DFT-HSE06 gives the (001) surface of Bi2Se3 in C2/m (ending in 2 Se over Bi, from the bulk band edges) an EA of 5.2 eV.
DFT-HSE06 gives the (001) facet of double perovskite Sr$_2$MgMoO$_6$ in I4/m (top layer MgMoO$_4$, then Sr$_2$O$_2$, from the bulk band edges) an EA of 3.5 eV.
DFT-HSE06 predicts that the (101) facet of BaPr$_2$ZnO$_5$ in I4/mcm (top layer a half-occupied layer of O, then Pr, from the bulk band edges) (remark: 4f levels left out) has an EA of 1.6 eV.
DFT-HSE06 predicts that the (011) facet of C$_{16}$H$_{12}$NiO$_{12}$ in P$\bar{1}$ (top layer O, then H and CH, from the bulk band edges) has an EA of 4.5 eV.
DFT-HSE06 predicts that the (102) facet of CsCd$_4$As$_3$ in P4/mmm (top layer Cd, then Cd and As, from the bulk band edges) has an EA of 3.2 eV.
DFT-r2SCAN predicts that the (20$\bar{1}$) facet of Sr$_8$RhSi$_2$O$_{14}$ in C2 (top layer O, then SiO, from the bulk band edges) has an EA of 4.1 eV.
DFT-HSE06 predicts that the (110) facet of LiInW$_2$O$_8$ in C2/c (top layer O, then O, from the bulk band edges) has an EA of 5.1 eV.
DFT-HSE06 predicts that the (10$\bar{1}$4) facet of Ag$_2$Nb$_4$O$_{11}$ in R$\bar{3}$c (top layer 2 O, then Nb$_2$O, from the bulk band edges) has an EA of 4.0 eV.
r2SCAN+U predicts that the (100) facet of Sr$_2$Mn$_2$O$_5$ in Pbam (top layer a half-occupied layer of O, then O and SrO, from the bulk band edges) has an EA of 3.8 eV.
DFT-r2SCAN predicts that the (100) surface of Sr2ZnO3 in Pnma (ending in O over Sr, from the bulk band edges) has an EA of 1.7 eV.
DFT-r2SCAN predicts that the (011) surface of SrFe2OS2 in Pmmn (ending in FeS2 over Sr, from the bulk band edges) has an EA of 3.5 eV.
DFT-HSE06 predicts that the (01$\bar{1}$2) facet of 33R-SiC (top layer C, then Si, C, Si (out of SiC) and C, from the bulk band edges) has an EA of 3.7 eV. In experiments on SiC (6H, P63mc), the electron affinity is 3.3 eV.
DFT-HSE06 gives the (0001) facet of dolomite (CaMg(CO$_3$)$_2$) (top layer a half-occupied layer of Mg, then CO$_3$, from the bulk band edges) an EA of 0.6 eV.
DFT-HSE06 predicts that the (10-11) surface of Mg3Sb2 in P-3m1 (ending in Mg over Sb, from the bulk band edges) has an EA of 3.2 eV. Experimentally, Mg3Sb2 (P-3m1) has an electron affinity of 3 eV.
DFT-r2SCAN gives the (100) facet of Ca$_2$Bi$_2$O$_5$ in P$\bar{1}$ (top layer Bi, then O, from the bulk band edges) an EA of 1.5 eV.
DFT-HSE06 predicts that the (10$\bar{1}$1) facet of PbSnTe$_2$ in R$\bar{3}$m (top layer a half-occupied layer of Pb, then Te, from the bulk band edges) has an EA of 3.6 eV.
r2SCAN+rVV10 gives the (100) facet of elpasolite Cs$_2$LiLuCl$_6$ (top layer a half-occupied layer of Cs$_2$Cl$_2$, then LiLuCl$_4$, from the bulk band edges) an EA of 0.6 eV.
r2SCAN+rVV10 gives the (110) facet of K$_3$AuO in Pm$\bar{3}$m (top layer a half-occupied layer of K, then KAuO, from the bulk band edges) (remark: The ionisation energy lies outside the usual range, so it may be wrong) an EA of 1.1 eV.
DFT-HSE06 gives the (0001) facet of Na$_2$Sn(OH)$_6$ in R$\bar{3}$ (top layer 3 H, then 3 O, from the bulk band edges) an EA of 1.1 eV.
DFT-r2SCAN gives the (110) facet of MgP$_2$O$_6$ in C2/c (top layer O, then P, from the bulk band edges) an EA of 3.9 eV.
DFT-r2SCAN predicts that the (001) facet of CuWO$_4$ in P$\bar{1}$ (top layer a half-occupied layer of O, then WO$_2$, from the bulk band edges) has an EA of 6.4 eV.
DFT-r2SCAN gives the (10$\bar{1}$) facet of La$_2$SiO$_5$ in C2/c (top layer a half-occupied layer of O, then O, from the bulk band edges) an EA of 1.0 eV.
DFT-HSE06 predicts that the (001) surface of anglesite (PbSO4) in Pnma (ending in 2 O over S, from the bulk band edges) has an EA of 2.5 eV.
DFT-r2SCAN predicts that the (001) facet of CuAu-ordered GaAlN$_2$ in P$\bar{4}$m2 (top layer a half-occupied layer of Ga, then N, from the bulk band edges) has an EA of 1.5 eV.